Calculated properties

rhombohedral Mg₂IrCuO₆ [R3] by r2SCAN+rVV10 -> near-Fermi-level density of states (DOS, window half-width ≈ 0.4 eV) 0.559 states/eV per atom